Simulation summary

Task: estimate the MACE-MPA-0 (machine-learned potential) result for Cr3SnO8 [C2/m].
Answer: modulus of rigidity (Hill average) 77.48 GPa and modulus of elasticity (Hill average) 202.6 GPa